DD-RSH-CAM predicts that interstitial Ru in zinc-blende AlP (F-43m) (remark: a lower state may be missing; this method missed its lab check) has a highest stable charge q of 2 e and a lowest stable charge state q of 0.00 e.
rev-vdW-DF2 gives MoBr4 (C2/m, no. 12) (remark: open d shells are described poorly without a U) a ΔE(P2/c − this structure) of 0.043 eV per atom and a ΔE(P-31m − this structure) of 0.041 eV per atom.